Calculated properties

Crystal	Case	Method	Remark	NQCC C_Q for Ga-71 [MHz]
melt-quenched amorphous InGaZnO₄ (quench rate 3 K/ps)	Ga atom (bonded to 5 O at 1.86 to 2.08 Å), defect-free, quenched sample 7	HSE06 on r2SCAN geometries	such values missed their lab check; a learned potential made the glass	20.1